According to r²SCAN, Sc4Sb3 (C2/m) has a theoretical band gap Eg of 0.0 eV.
According to HSE, Eu3GdV4O16 (C222) has a theoretical band gap Eg of 3.5 eV.
According to HSE, F8Ga2Sn (P-3m1) has a theoretical band gap Eg of 3.9 eV.
At the r²SCAN level, LaIn7 (Fm-3m) shows a theoretical band gap Eg of 0.0 eV.
According to HSE, Na4Y3VO8 (C2/m) has a theoretical band gap Eg of 3.2 eV.
According to r²SCAN, BaMgRh2 (R-3m) has a theoretical band gap Eg of 0.0 eV.
According to HSE, CIPu (C2/m) has a theoretical band gap Eg of 0.0 eV.
According to r²SCAN, GaO6ScZn3 (R3m) has a theoretical band gap Eg of 2.1 eV.
According to r²SCAN, Pt3S8V2 (Pbam) has a theoretical band gap Eg of 0.3 eV.
At the r2SCAN+rVV10 level, K3Np2S6Zr (C2/m) shows a theoretical band gap Eg of 0.0 eV.
According to r²SCAN, AsCoCr (Pnma) has a theoretical band gap Eg of 0.0 eV.
According to r²SCAN, AgAuCuGa (F-43m) has a theoretical band gap Eg of 0.0 eV.